formula; symmetry; system; method; ⁶⁹Ga quadrupole coupling constant [MHz]; spin density integrated over the atom's Voronoi cell [electrons]
monoclinic Ga2O3; -; sodium replacing gallium, charge -1, spin 1/2, on the Ga site with 6 O at a mean 2.00 Å, about C1 symmetry, nucleus: Ga with 4 O at 1.83 to 1.85 Å, 3.16 Å from the atom with the most spin; r2SCAN on HSE06 geometries; 12.6; -0.002
InGaZnO4; P2/m; Zn on Ga's site next to interstitial H, Ga and Zn ordered in rows, charge +1, spin 1/2, about C1 symmetry, nucleus: Ga with 5 O at 1.85 to 2.14 Å, 1.94 Å from the atom with the most spin; DD-PBE0 on HSE06 geometries; 18.1; -0.010